DFT results

With PBEsol + defect scattering theory, we obtain for the V_Si–Cᵢ center in TiSi₂ (space group Fddd, #70) (a < b < c axis setting) (remark: not checked against measurements) a residual resistivity in the dilute limit (averaged over directions) of 23.0 μΩ cm per at.%.